PBEsol run on MnTe (No. 194), biaxially strained by -1% in the (0001) plane finished: unit cell dimension a = 3.931 Å, density = 7.262 g cm⁻³, mean NN distance = 2.754 Å, shortest center-to-vertex distance in the Mn coordination polyhedron = 2.754 Å, strain perpendicular to the (0001) plane = 0.769 %; vs experiment: unstrained MnTe (NiAs type, P63/mmc): a = 4.12, c = 6.7 Å (composition may deviate from nominal); unstrained MnTe (hexagonal, P63/mmc): density 6 g/cm³ (298 K)